Pt5In [P-62m], Zn substituting for Pt (next to 2 In and 10 Pt), 1 in 30; DFT-r2SCAN; lattice constant a 4.883 Å; lattice constant c 4.643 Å; mean distance from the doped site to its 12 nearest neighbours 2.807 Å; change in volume per atom -0.123 %